DFT results

Compound  Space group  System  Theory  Remark  Surface energy [J/m2]
BaMg2Zn2Ge2  R-3m  (11-20) surface, 11.2 Å film  PBEsol  -  0.61
orthorhombic BiCaPd  Pnma  (100) slab, 14.8 Å thick film  HSE06  doubtful: it includes the strain energy of another functional's geometry  0.85